Computed values

1. Hf2VS2Se4 (Cm), -1% biaxial strain in the (001) plane: HSE06+D3(BJ) total magnetic moment per atom 0.15 μ_B/atom
2. KRbU₂O₆ (Fm-3m), +1% uniaxial strain along [111]: HSE06 total magnetic moment per atom 0.20 μ_B/atom
3. LiCrS2 (C2/m): LAK total magnetic moment per atom 0.00 μ_B/atom
4. FeTe (P6₃/mmc): r²SCAN total magnetic moment per atom 1.40 μ_B/atom
5. UNiGa5 (P4/mmm): LDA (remark: not the ground state) total magnetic moment per atom 0.03 μ_B/atom
6. MnCrP₂ (P6₃/mmc), on the lattice of MnWP2: PBEsol total magnetic moment per atom 0.43 μ_B/atom
7. K₂MnI₆ (Fm-3m): HSEsol total magnetic moment per atom 0.34 μ_B/atom
8. UCo₂Ni₂Sn (Imm2), +3.6% biaxial strain in the (100) plane, other dimensions held: r²SCAN (remark: doubtful: the cells may be in different spin or electronic states, so their differences needn't come from the stated change) total magnetic moment per atom 0.31 μ_B/atom
9. Co₆PtPd (Fm-3m): v2-sregTM total magnetic moment per atom 1.42 μ_B/atom
10. BaCrF₆ (Fm-3m): SCAN total magnetic moment per atom 0.25 μ_B/atom
11. Ba2FeTaO6 (P4/mmm), P4/mmm order with 33% unlike pairs: mBEEF total magnetic moment per atom 0.48 μ_B/atom
12. CrSeBr (C2/m), spins up-up-down: GAM total magnetic moment per atom 0.33 μ_B/atom